Simulation summary

## bixbyite In2O3 (Ia-3), Tc on In's site, charge +1, spin 3/2, on the In site with 6 O at a mean 2.18 Å, about S6 symmetry, nucleus: Tc with 6 O at 2.04 Å, part of the defect and with the most spin
HSE results
remark: transition-metal guests' couplings missed their lab check; the orbital term is left out, and may be large
isotropic ⁹⁹Tc hyperfine coupling a: -312 MHz
axial ⁹⁹Tc hyperfine coupling b (A∥ = a + 2b): 7.94 MHz

## beta-Ga2O3, Tc on Ga's site, charge +1, spin 3/2, on the Ga site with 6 O at a mean 2.00 Å, about Cs symmetry, nucleus: Tc with 6 O at 1.97 to 2.05 Å, part of the defect and with the most spin
DD-PBE0 on HSE06 geometries results
remark: transition-metal guests' couplings missed their lab check; the orbital term is left out, and may be large
isotropic ⁹⁹Tc hyperfine coupling a: -355 MHz
axial ⁹⁹Tc hyperfine coupling b (A∥ = a + 2b): 4.32 MHz

## alpha-aluminum oxide, point defect Tc(Al), charge 0, spin 1, about C1 symmetry, nucleus: Tc with 6 O at 2.00 to 2.06 Å, part of the defect and with the most spin
HSE results
remark: transition-metal guests' couplings missed their lab check; the orbital term is left out, and may be large
isotropic ⁹⁹Tc hyperfine coupling a: -349 MHz
axial ⁹⁹Tc hyperfine coupling b (A∥ = a + 2b): 73.6 MHz